DFT results

## amorphous SiO2 with 4.1 Si-CH3 per nm², C atom (in a molecule with no bond to the surface; bonded to 2 H and 2 C) of intact adsorbed Si(nPr)(OMe)3, coverage 0.69 per nm²
r²SCAN on r²SCAN+rVV10 geometries results
remark: one small patch, and a learned potential made the glass
C Bader charge (ground state): 0.05 e
Bader charge of C with the core hole (hole charge included): -1.09 e
Bader electron gain ΔN of the adsorbate in response to core ionization (overestimates the transferred charge): 0.04

## clean Ru(0001) surface, C atom (bonded to 3 H and C) of intact adsorbed BuSH, surface coverage 0.99 nm⁻²
r²SCAN on r²SCAN+rVV10 geometries results
remark: at best metastable, as a reacted form is lower
C Bader charge (ground state): 0.07 e

## Ir(111), with a quarter layer of O in fcc hollows (2×2), C atom (in CH3Zn; bonded to 3 H and Zn) of reacted ZnMe2 (split into CH3Zn (on Ir) and CH3 (on Ir)), coverage 0.98 per nm²
r²SCAN on r²SCAN+rVV10 geometries results
remark: other products may be lower
C Bader charge (ground state): -0.31 e
Bader charge of C with the core hole (hole charge included): -1.19 e
Bader electron gain ΔN of the adsorbate in response to core ionization (overestimates the transferred charge): 0.56

## hydroxylated monoclinic HfO2(-111), with 2.3 terminal OH and 2.3 bridging OH per nm², C atom (in C7H9Ru; bonded to H, 2 C and Ru; one of 4 alike) of the adsorbed product of the step O-H* + Ru(EtCp)(dmpd) → O-Ru(EtCp)* + Hdmpd (dmpd = 2,4-dimethylpentadienyl), coverage 0.76 per nm²
r²SCAN on r²SCAN+rVV10 geometries results
remark: the product may have lower forms
C Bader charge (ground state): -0.17 e
Bader charge of C with the core hole (hole charge included): -1.21 e
Bader electron gain ΔN of the adsorbate in response to core ionization (overestimates the transferred charge): 0.29
difference between the highest and lowest initial-state C 1s shifts of like atoms: 0.21 eV

## clean (100) surface of silicon with p(2×2) ordering of buckled dimers, C atom (bonded to 2 C and O) of intact adsorbed acetylacetone (enol), surface coverage 0.85 nm⁻²
r²SCAN on r²SCAN+rVV10 geometries results
remark: at best metastable, as a reacted form is lower; less sure, as electrons probably drifted into a level that the hole pulls down
Bader charge of C with the core hole (hole charge included): -0.64 e
Bader electron gain ΔN of the adsorbate in response to core ionization (overestimates the transferred charge): 0.28